Simulation summary

DFT (PBE) run on Pt2Ni2SiGe3 (Pm, #6) finished: volume = 15.1 Å^3/atom
DFT (PBE) run on K3NaCu4Mo4N8 (I-4m2, #119) finished: volume = 16.5 Å^3/atom
DFT-LDA run on KSrFe4As4 (C2/m, #12) finished: D(E) averaged from about 0.2 eV below to about 0.2 eV above EF = 0.791 states/eV per atom
MACE-MPA-0 (machine-learned potential) run on ZrWO5 (P1, #1) finished: arithmetic mean of the Voigt and Reuss shear moduli = 58.14 GPa, Young's modulus (Voigt–Reuss–Hill average) = 155.7 GPa, Γ-point frequency of the computational cell's topmost phonon branch = 948.4 cm^-1, E − E(Amm2 ordering) = -30.01 meV atom⁻¹
EAM (force field) run on TaW (Cmmm), -1.5% uniaxial strain along [010] (remark: without LO-TO splitting) finished: highest phonon wavenumber at q = 0 (without LO–TO splitting) = 197 cm^-1
r2SCAN meta-GGA run on Sr2NiGe2O7 (P21212, #18) finished: maximum spin magnetic moment on a single atom = 1.690 μB
PET-OMat-S (machine-learned potential) run on Y2CdP2Br2 (R3m, #160) finished: volume = 30.0 Å^3/atom
DFT (PBEsol) run on FeNiB2 (Pmc21, #26), shear strain of +2.25% between the [001] and [010] directions finished: mean distance to the closest neighbouring atom = 1.950 Å, min. Ni–1NN distance = 2.059 Å, maximum distance from Ni to its first-shell neighbors = 2.150 Å
RPBE run on CdZnGa4O8 (F-43m, #216) finished: conduction-band effective mass = 0.20 m_e
DFT (PBE) run on InScBN3 (Cm, #8) finished: computed minimum direct band gap = 1.859 eV
DFT (PBEsol) run on GaAlN2 (P3m1) finished: volume = 10.9 Å^3/atom
DFT (PBEsol) run on AlNO4 (P3221, #154) finished: min. optical phonon freq. at Γ (imag. as negative) = 87.66 cm^-1, ⟨ε∞⟩ = 3.003, directionally averaged long-wavelength refractive index = 1.733, optical birefringence (extraordinary minus ordinary) = 0.029
DFT-LDA run on HfNbTi2O8 (Pmmm, #47) finished: D(E) averaged from about 0.4 eV below to about 0.4 eV above EF = 0.406 states/eV per atom
r2SCAN meta-GGA run on Ga3PAs2 (Imm2, #44) finished: volume = 21.9 Å^3/atom
DFT (PBEsol) run on SrBaZr2O6 (P4/mmm, #123) (remark: doubtful) finished: hole effective mass mh* harmonically averaged over directions = 1.227 m_e
DFT (PBE) run on TlNaPb2I6 (P4/mmm, #123) finished: hole effective mass mh* harmonically averaged over directions = 0.120 m_e
PET-OMat-S+D3(BJ) (machine-learned potential) run on Cd5Se3Te2 (Imm2, #44), shear strain of +2.25% between the [100] and [001] directions finished: energy difference ΔE with respect to the unstrained lattice = 1.007 meV atom⁻¹, shear component of the stress tensor = 0.457 GPa
PET-OMAD-S+D3(BJ) (machine-learned potential) run on niobium monophosphide (I41md, #109), under 6 GPa pressure finished: min. optical phonon freq. at Γ (imag. as negative) = 187.2 cm^-1
HSE06@PBE run on CdAs (Pbca, #61) finished: computed minimum direct band gap = 0.985 eV
DFT (PBE) run on hcp Hf (P63/mmc), +1.5% biaxial strain in the (10-10) plane (remark: without LO-TO splitting) finished: highest phonon wavenumber at q = 0 (without LO–TO splitting) = 92 cm^-1
MACE-MPA-0 (machine-learned potential) run on Hf3Si3N8 (C2) finished: bulk elastic modulus = 167 GPa
DFT (PBEsol) run on SbTe (Fm-3m, #225) finished: theoretical density = 6.825 g/cm³, mean distance to the closest neighbouring atom = 3.119 Å, lattice parameter a = 6.237 Å, average distance from the Sb site to its 6 nearest neighbors = 3.119 Å
MACE-MPA-0 (machine-learned potential) run on Sr4As2O (I4/mmm, #139) finished: bulk elastic modulus = 48 GPa
DFT (PBEsol) run on Sb2V2P3Cl3 (Pmm2), at 2 GPa finished: volume = 20.5 Å^3/atom
r2SCAN meta-GGA run on LaBiAl2O6 (R32, #155), (0001) biaxial strain, ε = +2% finished: computed minimum direct band gap = 3.123 eV
r2SCAN meta-GGA run on ZrTiWSi6 (P2, #3) finished: min. W–1NN distance = 2.570 Å, maximum distance from W to its first-shell neighbors = 2.795 Å
GW (G0W0@PBE) run on marcasite-type FeSe2 (Pnnm) finished: computed bandgap energy = 0.62 eV [lab value: band gap 0.9 eV]
DFT (PBE) run on YSc2Al2N5 (R-3m, #166) (remark: doubtful: it includes the strain energy of another functional's geometry) finished: E_f = -1.45 eV per atom
DFT (PBE) run on HfGeSi2O8 (I-4m2, #119), (001) biaxial strain, ε = +1.6% finished: lattice parameter a = 6.548 Å, c = 5.966 Å, theoretical density = 5.651 g/cm³, mean distance to the closest neighbouring atom = 1.720 Å, min. O–1NN distance = 1.636 Å, maximum distance from O to its first-shell neighbors = 1.654 Å
DFT-LDA run on InGaSb2 (P3m1), +1.5% shear strain between [11-20] and [1-100] finished: min. optical phonon freq. at Γ (imag. as negative) = 31.27 cm^-1
DFT-LDA run on Mn3Co4 (R-3m, #166), (0001) biaxial strain, ε = -3% finished: lattice strain Δd/d0 of the (0001) planes = 1.454 %
PET-OMat-S (machine-learned potential) run on AlGaP2 (R3m, #160) finished: arithmetic mean of the Voigt and Reuss shear moduli = 48.74 GPa, Young's modulus (Voigt–Reuss–Hill average) = 121.1 GPa, C11 = 151.7 GPa, C12 = 46.55 GPa, C13 = 36.87 GPa, C33 = 161.5 GPa